* uranium nickel phosphide U2Ni12P7 (P-6, hexagonal), La substituting for U (La_U) (18-fold site), 1 in every 4 substituted: hybrid DFT (HSE06) (remark: doubtful: it includes the strain energy of another functional's geometry) energy of substitution -0.05 eV
* MAX-phase Nb2GaC, Cl substituting for C (Cl_C), 1 in every 8 substituted: DFT (r2SCAN) (remark: doubtful: the cell may not be fully relaxed) energy of substitution 3.94 eV
* La-Ag-In-Ga compound La2Ag4InGa3 (P-4m2, tetragonal), Sn substituting for In (Sn_In), 1 in every 4 substituted: DFT-PBEsol energy of substitution -0.34 eV
* cubic perovskite SrFeO3 (Pm-3m, cubic), Cr substituting for Fe (Cr_Fe), 1 in every 7 substituted: DFT (r2SCAN) energy of substitution -1.46 eV
* Hf2TiPt2Ni2As4 (Pm, monoclinic), Cu substituting for Ni (Cu_Ni) (9-fold site), 1 in every 6 substituted: MACE-MPA-0 (machine-learned potential) energy of substitution 0.83 eV
* lithium rhodium hydride Li3RhH4 (Cmcm, orthorhombic), Pt substituting for Rh (Pt_Rh), 1 in every 8 substituted: DFT (LDA) (remark: doubtful: it includes the strain energy of another functional's geometry) energy of substitution -0.28 eV
* calcium palladium tin germanide Ca2Pd4SnGe3 (C222, orthorhombic), Al substituting for Ge (Al_Ge) (4-fold site), 1 in every 9 substituted: DFT (r2SCAN) energy of substitution -0.64 eV
* Mo-Ru-Al compound MoRu3Al2 (P4/mmm, tetragonal), Ge substituting for Al (Ge_Al), 1 in every 8 substituted: AM05 (remark: doubtful: it includes the strain energy of another functional's geometry) energy of substitution 0.47 eV